Task: estimate the PBE result for rhombohedral HfPbLa$_2$O$_6$ [R$\bar{3}$] (under 8 GPa pressure).
Answer: change in volume -7.748 %